DFT results

PBEsol predicts that CuAg$_{2}$C$_{3}$N$_{3}$S$_{3}$ (space group Cm) has an electron effective mass of 0.55 m0.
rVV10 predicts that PdO$_{2}$ (space group R$\bar{3}$m) has an electron effective mass of 0.78 m0.
PBEsol gives Na2AgI3 (space group Immm) an electron effective mass of 0.24 m0.
PBEsol gives CdPb$_{4}$S$_{2}$Se$_{3}$ (space group Imm2) an electron effective mass of 0.67 m0.
r2SCAN gives SrMg2Sb2O8 (space group R-3) an electron effective mass of 0.39 m0.
rVV10 predicts that Zr$_{3}$PtS$_{4}$Se$_{4}$ (space group P3m1) has an electron effective mass of 0.52 m0.
HLE17 gives Li$_{2}$MgPbSe$_{4}$ (space group I$\bar{4}$) an electron effective mass of 0.85 m0.
rVV10 gives Na$_{2}$CdSTe (space group P3m1) an electron effective mass of 0.12 m0.